Simulation summary

| compound | space group | system | method | electronic density of states near the Fermi level (within about 0.4 eV) [states/eV per atom] |
|---|---|---|---|---|
| AuAg12Sn3 | Amm2 | Ga substituting for Sn (site 1 of 2), 1 in 6 | LDA | 0.297 |